Calculated properties

r2SCAN ΔSCF on r2SCAN+rVV10 geometries run on Ru(0001) (clean surface), surface Ru atom (bonded to 9 Ru, and to B and Cl of the adsorbate; 0.1 Å above the adsorbate-free surface's top heavy atom; one of 2 alike) beside reacted BCl3 (split into BCl2 (on Ru) and Cl (on Ru)), coverage = 0.99/nm2 (remark: its lab check passed, but had no case like this; other products may be lower) finished: ruthenium 3d5/2 electron binding energy below the Fermi level after calibration against a single experimental peak = 279.78 eV, ΔEB(Ru 3d5/2) relative to the substrate line = -0.22 eV, initial-state contribution to the Ru 3d5/2 core-level shift relative to the substrate peak = -0.20 eV, final-state contribution to the Ru 3d5/2 core-level shift relative to the substrate peak = -0.02 eV
PBEsol ΔSCF on r2SCAN+rVV10 geometries run on clean RuAl(110), surface Ru atom (bonded to 6 Al and 4 Ru, and to Cl of the adsorbate; 0.2 Å above the adsorbate-free surface's top heavy atom; one of 4 alike) beside intact adsorbed TaCl5, coverage = 1.00/nm2 (remark: its lab check passed, but had no case like this; its calibration, in a metal, may not carry over; at best metastable, as a reacted form is lower) finished: ruthenium 3d5/2 electron binding energy below the Fermi level after calibration against a single experimental peak = 278.95 eV